Simulation summary

When PdMn3Ti4 (P4/mmm) is calculated with DFT (LDA), the magnetic moment is 0.05 μB/atom. When epsilon-TeI4 (-2.4% biaxial strain in the (001) plane) is calculated with SevenNet-0+D3(BJ) (machine-learned potential), the energy relative to the unstrained cell is 2.304 meV/atom and the mean in-plane stress, positive in tension is -0.397 GPa. When InAlCs2C4O12 (P-1) is calculated with DFT (r2SCAN) (remark: doubtful: two programs disagree under PBEsol), the hole mass (harmonic mean over directions) is 4.925 m_e. When PbSrSTe (R3m) is calculated with DFT (LDA), the calculated smallest direct gap is 1.645 eV. When C22H18N4O6S2 (P2_1/c) (+1.5% uniaxial strain along [100]) is calculated with r²SCAN+D3(BJ), the hole mass (harmonic mean over directions) is 4.561 m_e, the energy relative to the unstrained cell is 0.179 meV/atom and the uniaxial stress, positive in tension is 0.402 GPa. We ran r²SCAN+D3(BJ) on C12H8AgN5S3 (C2) and found that its volume is 12.6 Å³/atom. When CuLa3O6 (P2/m) is calculated with vdW-DF2 (remark: doubtful), the electron effective mass is 2.69 m_e. When Hg6S5Se (C222) is calculated with DFT (PBEsol), the formation energy is -0.20 eV/atom. When LaPtAu2 (C2/c) (+1.6% uniaxial strain along [100]) is calculated with vdW-DF3-opt1, the density of states within about 0.2 eV of the Fermi level is 0.424 states/eV per atom. We ran DFT (LDA) on 2H-MoTe2 (+0.75% biaxial strain in the (11-20) plane) (remark: doubtful) and found that its electron effective mass is 0.45 m_e. When NiPt2CoMo4 (Amm2) is calculated with DFT (PBEsol), the density of states within about 0.2 eV of the Fermi level is 1.010 states/eV per atom. When Zn4SnTe5 (R-3m) is calculated with DFT (LDA) (remark: doubtful: it includes the strain energy of another functional's geometry), the formation energy is -0.13 eV/atom. We ran DFT (r2SCAN) on VLi3O4 (P2/c) (-1% uniaxial strain along [010]) and found that its hole mass (harmonic mean over directions) is 1.433 m_e, its energy relative to the unstrained cell is 0.613 meV/atom and its uniaxial stress, positive in tension is -1.798 GPa. When TiMnFePt (F-43m) (+1.5% biaxial strain in the (001) plane) is calculated with DFT (r2SCAN) (remark: doubtful), the volume is 14.2 Å³/atom. We ran DFT (PBEsol) on CrLiTe2 (R-3m) and found that its volume is 27.8 Å³/atom. We ran Stillinger-Weber (force field) on Hg3CdSTe3 (Amm2) and found that its lowest optical phonon at the zone centre (negative if imaginary) is 42.08 cm⁻¹. We ran DFT (PBEsol) on a two-dimensional crystal of InSbSiTe4 (remark: doubtful: the gap is so narrow that the bands may be crossed or inverted) and found that its calculated smallest direct gap is 0.355 eV. When IrLaMgGe2 (I-4m2) (+3.6% uniaxial strain along [001], other dimensions held) is calculated with HSEsol, the density of states within about 0.2 eV of the Fermi level is 0.318 states/eV per atom, the energy relative to the unstrained cell is 15.00 meV/atom and the uniaxial stress, positive in tension is 6.662 GPa. When ZrSi5N8 (I-4) is calculated with DFT (PBEsol), the lowest optical phonon at the zone centre (negative if imaginary) is 48.92 cm⁻¹, the mean electronic relative permittivity is 5.485, the long-wavelength refractive index (mean over directions) is 2.342 and the birefringence (extraordinary less ordinary index) is 0.025. When NbPSe (P4/nmm) is calculated with DFT (r2SCAN), the bulk modulus is 44 GPa. We ran rVV10 on Kr (P6_3/mmc) (+2% uniaxial strain along [1-100], other dimensions held) and found that its calculated smallest direct gap is 6.743 eV. In the lab, unstrained Kr (solid, Fm-3m) shows a band gap of 11.61 eV. When Cd2Cu2Cs2Se3S (Cm) (+1.5% uniaxial strain along [100]) is calculated with hybrid DFT (HSE06), the calculated smallest direct gap is 3.164 eV, the hole mass (harmonic mean over directions) is 1.087 m_e, the energy relative to the unstrained cell is 0.467 meV/atom and the uniaxial stress, positive in tension is 0.324 GPa. We ran r²SCAN+D4 on C4H6N4O3Se2 (P-1) (on the lattice of C4H6N4O3S2) and found that its electron effective mass is 2.27 m_e. We ran DFT (PBEsol) on Cu8Ge (I4/mmm) (at 20 GPa) and found that its density of states within about 0.2 eV of the Fermi level is 0.273 states/eV per atom. We ran HSE03 on CdMn2O4 (Imma) and found that its volume is 11.9 Å³/atom. When Hg2Cd5Te7 (R3m) is calculated with r²SCAN+D4, the calculated smallest direct gap is 0.423 eV. When Ag5SbSe4 (C2/m) is calculated with DFT (PBEsol), the formation energy is -0.03 eV/atom. We ran DFT (LDA) on Sb3NbO7 (C222_1) and found that its hole mass (harmonic mean over directions) is 0.936 m_e. When BaAg2MnS4 (I222) (+2.25% shear strain between [001] and [100]) is calculated with hybrid DFT (HSE06), the calculated band gap is 0.00 eV. We ran PET-OMAD-S (machine-learned potential) on CaB2Te4 (I4/m) and found that its volume is 26.2 Å³/atom. When BiCuAg (I4/mmm) (+2.4% uniaxial strain along [100]) is calculated with DFT (PBEsol), the density of states within about 0.2 eV of the Fermi level is 0.446 states/eV per atom, the energy relative to the unstrained cell is 2.168 meV/atom and the uniaxial stress, positive in tension is 1.602 GPa. We ran DFT (PBEsol) on V6GaN (R-3) and found that its density of states within about 0.2 eV of the Fermi level is 0.972 states/eV per atom.